When GeSiO4 (space group I-4) (+1.5% biaxial strain in the (110) plane) is calculated with PET-OMat-S (machine-learned potential), the strain energy is 1.788 meV per atom and the half-trace of the in-plane stress tensor (compression negative) is 1.150 GPa.
We ran GFN1-xTB (tight binding) on WSe3 (space group P4/mbm) (-1.5% biaxial strain in the (001) plane) (remark: doubtful: it relaxed to a cell whose proportions differ from the given one's by over 8%) and found that its strain energy is 0.617 meV per atom and its half-trace of the in-plane stress tensor (compression negative) is -0.180 GPa.
We ran DFT (PBEsol) on rhombohedral MgGeN2 (space group R3m) (-0.75% biaxial strain in the (0001) plane) and found that its strain energy is 1.433 meV per atom and its half-trace of the in-plane stress tensor (compression negative) is -2.492 GPa.
When NbMoCu3Al3 (space group Pm) (+1.5% shear strain between [100] and [010]) is calculated with PET-MAD-S 1.6 (machine-learned potential), the strain energy is 1.117 meV per atom and the shearing stress is 1.742 GPa.
We ran SevenNet-0 (machine-learned potential) on tetragonal Fe2PtMn9 (space group P4/mmm) (-3% uniaxial strain along [100]) and found that its strain energy is 1.147 meV per atom and its uniaxial stress (+ tensile, − compressive) is -1.016 GPa.
We ran MACE-MPA-0 (machine-learned potential) on orthorhombic Ga5AsSb4 (space group Imm2) (+1.5% uniaxial strain along [100], other dimensions held) and found that its strain energy is 1.758 meV per atom and its uniaxial stress (+ tensile, − compressive) is 1.299 GPa.
We ran MACE-MPA-0 (machine-learned potential) on TiWO5 (space group Pmn21) (-0.5% biaxial strain in the (001) plane) and found that its strain energy is 0.617 meV per atom and its half-trace of the in-plane stress tensor (compression negative) is -1.489 GPa.
We ran DFT (PBEsol) on Ga2AlN3 (space group P3m1) (+4.5% biaxial strain in the (0001) plane) and found that its strain energy is 57.70 meV per atom and its half-trace of the in-plane stress tensor (compression negative) is 17.29 GPa.
We ran rev-vdW-DF2 on rhombohedral SrTiO3 (space group R3m) (+0.75% biaxial strain in the (11-20) plane) and found that its strain energy is 1.297 meV per atom and its half-trace of the in-plane stress tensor (compression negative) is 2.239 GPa.
When CoAs (space group Pnma) (+3% biaxial strain in the (001) plane) is calculated with SevenNet-l3i5 (machine-learned potential), the strain energy is 13.23 meV per atom and the half-trace of the in-plane stress tensor (compression negative) is 5.245 GPa.
When rhombohedral CdZn4Se5 (space group R3m) (-1.5% biaxial strain in the (0001) plane, other dimensions held) is calculated with MACE-MPA-0 (machine-learned potential), the strain energy is 4.516 meV per atom and the half-trace of the in-plane stress tensor (compression negative) is -2.004 GPa.
We ran Stillinger-Weber (force field) on wurtzite ZnS (-1% biaxial strain in the (0001) plane) and found that its strain energy is 1.460 meV per atom and its half-trace of the in-plane stress tensor (compression negative) is -1.243 GPa.
We ran DFT (PBEsol) on monoclinic LaAgW2O8 (space group C2/m) (-2% biaxial strain in the (001) plane) and found that its strain energy is 4.237 meV per atom and its half-trace of the in-plane stress tensor (compression negative) is -2.302 GPa.
When In2GaP3 (space group Imm2) (-0.8% uniaxial strain along [001]) is calculated with PET-OMat-S (machine-learned potential), the strain energy is 0.317 meV per atom and the uniaxial stress (+ tensile, − compressive) is -0.506 GPa.
We ran DFT (PBE) on zinc-blende AlP (+1.5% uniaxial strain along [001]) and found that its strain energy is 1.270 meV per atom and its uniaxial stress (+ tensile, − compressive) is 1.330 GPa.
We ran DFT (PBE) on monoclinic NaOH (space group P21/m) (+1% biaxial strain in the (001) plane) and found that its strain energy is 0.601 meV per atom and its half-trace of the in-plane stress tensor (compression negative) is 0.925 GPa.